Calculated properties

compound & symmetry & functional & volume [Å³ per atom] \\
\hline
CaIrRuSn$_{2}$ & I$\bar{4}$m2, No. 119 & HSE06 & 22 \\
AuAl4Si & P4/mmm & r²SCAN+rVV10 & 18 \\
delta-InNi & - & PBEsol & 15 \\
ordered Hf$_{0.5}$Zr$_{1.5}$Pt & P4mm, No. 99 & AM05 & 19 \\